Calculated properties

amorphous InGaZnO4 of low density (5.24 g/cm³), Ga atom (bonded to 4 O; 3.81 Å from the defect) at an O vacancy holding one H (charge +1; as H on metal; the missing O was bonded to 2 Ga and 1 Zn; nearest metals Ga at 1.7 Å, Ga at 1.8 Å, Zn at 3.4 Å, Ga at 3.9 Å and In at 3.9 Å) by LAK on r2SCAN geometries (remark: such values missed their lab check; a learned potential made the glass) => C_Q(⁷¹Ga) -7.6 MHz
Si(001)(2×1)-H, band of the Ge-H stretch of GeH bonded to B, Ge and two Si (one mode per cell) at the reacting site after the step BH3(g) + H* → BH2* + H2(g) (at a surface Ge atom next to Ge), 2.4 nm² surface cell by rev-vdW-DF2 (remark: the product may have lower forms) => harmonic frequency ω 1929 cm-1
amorphous In-Ga-Zn oxide (In:Ga:Zn = 2:1:1), In atom (neighbours O at 2.05, 2.06, 2.10, 2.26 and 2.27 Å; nearest metal Ga at 3.20 Å), defect-free, quenched sample 1 by r2SCAN ΔSCF (remark: not checked against measurements; a learned potential made the glass) => In 3d chemical shift in binding energy, referenced to the average of all In sites in the defect-free film 0.14 eV
pristine Co(0001), reaction HfCp(OMe)3 → C8H13HfO3* + H* (by C-H scission; HfCp(OMe)3 = (cyclopentadienyl)trimethoxohafnium), surface cell area 0.84 nm² by optB88-vdW//r2SCAN+rVV10 (remark: r2SCAN+rVV10 missed its lab check on barriers; crowded by its periodic images) => activation barrier relative to the adsorbed state 0.72 eV, ΔE‡ relative to the separated reactants -1.02 eV
dissociation of adsorbed Al(CH3)BrCl into adsorbed Al(CH3)Cl and Br on the Al/Sc-terminated Al3Sc(111) surface by harmonic transition-state theory on optB88-vdW//rev-vdW-DF2 (remark: the same calculation in rev-vdW-DF2 missed its lab check on barriers) => log10 of the rate constant of the forward reaction in s⁻¹ at 200 °C 11.4, log10 of the rate constant of the forward reaction in s⁻¹ at 300 °C 11.6, log10 of the rate constant of the forward reaction in s⁻¹ at 400 °C 11.6, 300 °C reverse rate constant per site at unit coverages, log10(k/s⁻¹) 9.8, reactive sticking coefficient at 300 °C (log10) 0.0
NF3 adsorbed on the clean m-HfO2(-111) surface, coverage 0.76 per nm², reacted: split into NO (with O from the surface, unbound) and 3 × F (on Hf), 3 F-N bonds opened by HSE06-D3//r2SCAN+rVV10 (remark: not checked against measurements; other products may be lower) => reactive chemisorption energy, gas-phase reference (negative = exothermic) -5.81 eV
gaseous SnMe(NMe2)3, name: tris(dimethylamido)(methyl)tin by ωB97M-V//ωB97X-D3(BJ) (remark: not checked against measurements) => IE_v 7.52 eV, ionization energy (adiabatic) 7.02 eV, adiabatic EA 0.04 eV, anion vertical detachment energy 1.58 eV
SiH2Cl(a) → SiH2(a) + Cl(a) on the Si-terminated (111) face of NiSi2 by r2SCAN+rVV10//rev-vdW-DF2 (remark: not checked against measurements) => reaction energy at infinite separation of the adsorbed species -0.14 eV